DFT results

compound, space group, method, result
ordered LiTa0.5Nb0.5Se2, #187, r²SCAN, calculated least direct gap with spin-orbit coupling 1.05 eV
rhodium monophosphide (RhP), #62, r²SCAN, "electrons per atom (filled shells, Rh 4d) 8.1; band centre from the Fermi level (filled shells, Rh 4d) -3.91 eV; electrons per atom (filled shells, P 3p) 3.4; band centre from the Fermi level (filled shells, P 3p) -5.47 eV"
Ga3ZnY2, #69, r²SCAN, unscreened plasma energy of free electrons 4.23 eV; least unscreened plasma energy over polarisations 3.95 eV; lowest plasmon 14.31 eV; sunlight absorbed by an opaque piece 45 %; daylight through a 10 nm film 31 %; width of hyperbolic range 0.00 eV
Ca4Ge5Si2, P2/m, r²SCAN, volume 22.3 Å³ per atom